First-principles data

NH3* → NH2* + H* on Mo(110) precovered with 2.9 (CH3)3CN/nm², surface cell area 1.75 nm² by r2SCAN+rVV10//rev-vdW-DF2 (remark: the same calculation in rev-vdW-DF2 missed its lab check on clean surfaces' barriers; the clean surface's cell may differ in width) => difference in gas-referenced transition-state energy between the covered and clean surfaces (covered − clean) 0.25 eV
reaction Ru(tmm)(CO)3* → Ru(tmm)(CO)2* + CO* on Ru(0001) precovered with 5.0 O per nm², 1.59 nm² cell, tmm: trimethylenemethane by RPBE//rev-vdW-DF2 (remark: the clean surface's value is doubtful) => difference in gas-referenced transition-state energy between the covered and clean surfaces (covered − clean) 0.75 eV